| compound | space group | system | theory | remark | dΔE_f/dε for (001) in-plane biaxial strain (positive in tension), q = -1, εF = 0 at the VBM [meV/%] | lowest slope of formation energy vs. tensile strain among defect orientations, uniaxial stress along [100], charge -1, Fermi level at the valence band maximum [meV/%] | max. dE_f/dε over orientations (uniaxial stress ∥ [100], tensile ε > 0, q = -1, EF = E_VBM) [meV/%] |
|---|---|---|---|---|---|---|---|
| alpha-quartz GeO2 | P3_121 | complex formed by Al substituting for Ge and Y substituting for Ge, most stable geometry for each charge state | DD-r2SCAN | the supercell may bias an open shell's anisotropy; not checked against measurements | -94 | -68 | 1 |